Calculated properties

Sb1 Te3 Th4 (space group #229) / DFT-r2SCAN / net magnetization 0.0 μB per atom
Ag1 S2 Y1 (space group #227) / DFT-HSE06 / calculated Eg 2.8 eV